Within HSEsol, Heusler Ni2ZrAl is found to have a magnetization M of 0.2 μB/atom. Within DFT-PBE, C15 ScCo2 is found to have a magnetization M of 0.6 μB/atom.